## (101) surface of α-cristobalite SiO₂ with a single-silanol density of 4.9 nm⁻², etch step (*O)3Zr(OH) + HCl(g) → (*O)3ZrCl + H2O(g) (HCl replacing OH; Zr in place of the reacting Si atom), simulation cell of 1.63 nm²
r2SCAN+rVV10 results
remark: the saddle covers only a later part of the step; the saddle may be that of another motion; so low a frequency is only rough
lower bound on the imaginary frequency of the transition state: 169 cm^-1

## H-terminated Si(110) (one H per surface Si atom), etch step (*Si)(*SiH)2SiH + HF(g) + HF(g) → (*Si)(*SiH)2SiF + HF(g) + H2(g) (HF replacing H, with a second HF as the proton's relay), simulation cell of 1.25 nm²
r2SCAN+rVV10 results
lower bound on the imaginary frequency of the transition state: 930 cm^-1

## β-Si3N4(0001) with 6.0 NH2 and 6.0 NH per nm², etch step (*N)2(*NH)TiF + HF(g) → (*N)2TiF2···*NH2 (HF adding across the Ti-N back bond (to *NH); Ti in place of the reacting Si atom), 1.50 nm² cell
r2SCAN+rVV10 results
remark: so low a frequency is only rough
lower bound on the imaginary frequency of the transition state: 95 cm^-1